Within HSE06, K2SrCd2Te4 (C2/m) is found to have an average volume per atom of 37 Å^3/atom.
Within LDA, MgGa2GeO6 (R-3) is found to have an average volume per atom of 10 Å^3/atom.
Co₃Ni₄ (I4/mmm, No. 139) (uniaxially strained by +0.8% along [001]) was studied in PBEsol, where its average volume per atom equals 10 Å^3/atom.
Fe₃In (P6₃/mmc, No. 194) (spin-parallel state) was studied in r2SCAN, where its average volume per atom equals 14 Å^3/atom.
Within r2SCAN, Pb5SSe4 (C2/m) (-1% biaxial strain in the (001) plane) is found to have an average volume per atom of 29 Å^3/atom.
Hf₂Te (C2/m, No. 12) (biaxially strained by +1% in the (001) plane) was studied in HSE06, where its average volume per atom equals 24 Å^3/atom.
La₂YScO₆ (P6̄m2, No. 187) was studied in r2SCAN, where its average volume per atom equals 20 Å^3/atom.
AuC₂N₃ (Cmcm, No. 63) was studied in rev-vdW-DF2, where its average volume per atom equals 14 Å^3/atom.